substitutional As on Si site 1 (1 Ge and 3 Si neighbors) in layer 5 of the a-Ti₀.₃₃(Si,Ge)0.67/Si₀.₅Ge₀.₅ interface (sample 4) by a tunnelling model on r2SCAN (our DFT code, unrelaxed) => log₁₀[ρ_c/(Ω cm²)] -9.55
sulfur diffusion along the Si²⁺-O-Si³⁺ bridge (site 12, bond angle 135°) in model A of the SiO₂/Si(111) interface by HSE06 (CP2K, on a learned potential's structure) => energy difference for the hop (final minus initial) 0.231 eV, migration energy barrier 0.927 eV